{"compound": "Hg3GeS2F6", "space_group": "P-3m1", "method": "the Bethe-Salpeter equation (on r2SCAN's bands)", "exciton singlet–triplet splitting [meV]": 328.0, "E_b^BSE (lowest singlet exciton) [eV]": 0.701, "first bright exciton energy above S_1 [meV]": 152}